DFT results

HSE03 run on intermetallic CrPt5 (space group Pm), +1.2% uniaxial strain along [010] finished: mean atomic volume = 15.3 Å3/atom